First-principles data

| crystal | space group | method | result |
|---|---|---|---|
| Fe-Rh-Ni compound FeRhNi2 | P4/mmm | PET-OMat-S (machine-learned potential) | Hill shear modulus 89.06 GPa; E_VRH 228.1 GPa; stiffness matrix element C11 240.1 GPa; stiffness matrix element C12 154.8 GPa; stiffness matrix element C13 130.7 GPa; stiffness matrix element C33 246.4 GPa |
| Ga3Co4CaSrB | C2 | MACE-MPA-0 (machine-learned potential) | Hill shear modulus 26.19 GPa; E_VRH 70.39 GPa; frequency of the highest optical mode at Γ in the computed cell 553.0 1/cm; Poisson's ratio (Hill) 0.344; polycrystalline longitudinal elastic wave velocity vl 4.381 km s⁻¹; shear sound speed (polycrystalline) 2.137 km s⁻¹ |